Cu$_{2}$O$_{4}$Sr [Pbcm] / HSE06 / net magnetic moment μ: 0.00 μB/atom
NaNi7Mo8O32 [P1] / r2SCAN / net magnetic moment μ: 0.10 μB/atom
B2 MnNi [Pm-3m] / r2SCAN / net magnetic moment μ: 2.40 μB/atom
As$_{2}$Cs$_{3}$P$_{4}$Pa$_{3}$ [P-3m1] / r2SCAN / net magnetic moment μ: 0.00 μB/atom
AuO$_{32}$Ti$_{15}$ [C2/m] / r2SCANh (remark: the magnetic order is undecided) / net magnetic moment μ: 0.02 μB/atom
BeMg$_{2}$Te$_{4}$Zn [Pc] / r2SCAN+rVV10 / net magnetic moment μ: 0.00 μB/atom
Cu2SiTe3 [I-4m2] / r2SCAN / net magnetic moment μ: 0.00 μB/atom
NaBiS$_{2}$ (sodium bismuth sulfide) [Fd-3m] / r2SCAN+rVV10 / net magnetic moment μ: 0.00 μB/atom
Ag$_{48}$PbS$_{23}$ [Amm2] / r2SCANh / net magnetic moment μ: 0.00 μB/atom
Al$_{3}$Co$_{5}$Ti$_{2}$ [R-3m] / r2SCAN / net magnetic moment μ: 0.00 μB/atom
RbScW2O8 [P2/c] / r2SCAN+rVV10 / net magnetic moment μ: 0.00 μB/atom
hollandite titanium dioxide [I4/m] / r2SCAN+U / net magnetic moment μ: 0.00 μB/atom
In$_{17}$Mo$_{2}$NbO$_{36}$Ru [P1] / r2SCAN / net magnetic moment μ: 0.07 μB/atom
LiNbO3-type lead nickelate / HSE06 / net magnetic moment μ: 0.00 μB/atom
C$_{4}$CuHf$_{6}$N$_{6}$Ti$_{6}$ [Pm] / r2SCAN / net magnetic moment μ: 0.00 μB/atom
Ta14W2Sb [I4/mmm] / r2SCAN+rVV10 / net magnetic moment μ: 0.00 μB/atom
FeIr$_{2}$Mn [Cmcm] / r2SCAN / net magnetic moment μ: 0.09 μB/atom
N$_{2}$Pb$_{2}$Sc$_{3}$ [R-3m] / r2SCAN / net magnetic moment μ: 0.07 μB/atom
KMn$_{6}$O$_{18}$Sr$_{5}$ [P6$_{3}$/mcm] / r2SCAN+U / net magnetic moment μ: 0.00 μB/atom
B$_{5}$BeLa [P4mm] / r2SCAN+rVV10 / net magnetic moment μ: 0.00 μB/atom
MoRhSi2 [P21] / r2SCAN / net magnetic moment μ: 0.00 μB/atom
KLi$_{2}$O$_{2}$Rb [C2/m] / r2SCAN+rVV10 / net magnetic moment μ: 0.00 μB/atom
Al$_{3}$N$_{4}$Sc [Cm] / r2SCAN+rVV10 / net magnetic moment μ: 0.00 μB/atom
TiReCo2 [Fm-3m] / r2SCAN / net magnetic moment μ: 1.10 μB/atom